Calculations on orthorhombic ScZrSe2 in Imm2 with r²SCAN yield a ⟨ε_2^inter⟩ (800–2500 nm) of 16.
Calculations on monoclinic MgHfZn11 in C2/m with r²SCAN yield a ⟨ε_2^inter⟩ (800–2500 nm) of 41.
Calculations on MgCu3Au4 in Pmma with r²SCAN yield a ⟨ε_2^inter⟩ (800–2500 nm) of 40.
Calculations on rhombohedral Ti4C3 in R-3m with r²SCAN yield a ⟨ε_2^inter⟩ (800–2500 nm) of 28.
With r²SCAN, we obtain for hexagonal ScZrPd4Ga2 in P-6m2 a ⟨ε_2^inter⟩ (800–2500 nm) of 26.
With r²SCAN, we obtain for monoclinic CuTi8N4 in C2/m a ⟨ε_2^inter⟩ (800–2500 nm) of 36.
Calculations on trigonal ScZrSnC in P-3m1 with r²SCAN yield a ⟨ε_2^inter⟩ (800–2500 nm) of 22.
Calculations on Zr5FeRh2 in Pbam with r²SCAN yield a ⟨ε_2^inter⟩ (800–2500 nm) of 47.
With r²SCAN, we obtain for tetragonal Mg2TiRh4In in P4/mmm a ⟨ε_2^inter⟩ (800–2500 nm) of 31.
With r²SCAN, we obtain for hexagonal ScHf5 in P-62m a ⟨ε_2^inter⟩ (800–2500 nm) of 33.
With r²SCAN, we obtain for orthorhombic Ta2Ni3Ir3 in Pmmm a ⟨ε_2^inter⟩ (800–2500 nm) of 39.
With r²SCAN+rVV10, we obtain for trigonal Rb6HgO2 in P-31m a ⟨ε_2^inter⟩ (800–2500 nm) of 5.8.